Computed values

| Crystal | Space group | System | Theory | Calculated band gap [eV] | experiment |
|---|---|---|---|---|---|
| AlCl₃ (aluminum chloride) | C2/m, no. 12 | - | GW (G0W0 from PBEsol) | 7.83 | - |
| Rb2Se3 | Cmc21 | -2.25% uniaxial strain along [010], other dimensions held | HSE06@PBE | 1.32 | - |
| AsSbSeTe2 | - | sheet | HSE03 | 0.91 | - |
| LaSi2TaO8 | I-4m2 | - | revTPSS | 3.03 | - |
| orthorhombic molybdenum digermanide | - | uniaxially strained by +3% along [001] | GGA-PBEsol | 0.00 | unstrained MoGe2 (phase not stated): band gap 0 eV (metallic, no gap) |
| GeSiO4 | C2 | - | GW (G0W0 from PBE) | 7.39 | - |
| AuBiCl4 | C2/m | - | PBE+D3(BJ) | 1.07 | - |
| In2Ga2SSe3 | P3m1 | +1% biaxial strain in the (0001) plane | HSE06@PBE | 1.09 | - |